| formula | space group | case | theory | remark | result | observed |
|---|---|---|---|---|---|---|
| trigonal Al2NP | P3m1, #156 | - | WC | - | calculated E_gap (HOMO-LUMO) 0.000 eV | - |
| trirutile Bi2MgO6 | - | Au_Mg defect, 1/4 substitution | MS-PBEl | doubtful | net spin magnetisation per cell 1.069 Bohr magnetons | - |
| tetragonal AsCu4LaP2 | P4/nmm, #129 | neutral V_As defect, relative to the pure elements, supercell of 32 atoms | GGA-PBEsol | - | energy of formation 1.9 eV | - |
| (101) tetragonal Ge3La2O2Sc4 surface | I4/mmm, #139 | 8.4 Å thick film | GGA-PBEsol | - | work function 2.6 eV | - |
| monoclinic C8MoNb2Ta5 | C2/m, #12 | Zr_Nb defect, 1/4 substitution | MACE-MPA-0 (machine-learned potential) | - | substitution energy -1.0 eV | - |
| tetragonal Cu2GeMgTe4 | I-42m, #121 | As_Te defect, As doping level: 5% | GGA-PBEsol | - | calculated E_gap (HOMO-LUMO) 0.000 eV | - |
| (110) orthorhombic CCr3N surface | Cmcm, #63 | 10.5 Å thick film | r²SCAN | - | work function 4.1 eV | - |
| (010) monoclinic C6Nb2Sc3Ta surface | C2/m, #12 | 9.5 Å thick film | rev-vdW-DF2 | - | calculated band gap 0.0 eV | - |
| GaAl3N2As2 | P3m1 | neutral As-on-Ga antisite, 32-atom cell | r²SCAN | - | electronic density of states near the Fermi level (within about 0.4 eV) 0.092 states/eV per atom | - |
| (11-20) hexagonal N4Nb3Zr surface | P-6m2, #187 | 7.5 Å thick film | r²SCAN+D3(BJ)-ATM+SOC | doubtful: it includes the strain energy of another functional's geometry | surface energy 2.9 J m-2 | - |
| HfV6Sn6 | P6/mmm | (10-11) surface, 8.3 Å film | GGA-PBEsol | - | electronic density of states near the Fermi level (within about 0.2 eV) 0.749 states/eV per atom | - |
| AlB2-type hafnium diboride | P6/mmm, #191 | - | PET-OMat-S (machine-learned potential) | - | heat of formation -1.0 eV per atom | formation enthalpy = -336.6 kJ/mol (hexagonal, 298 K) |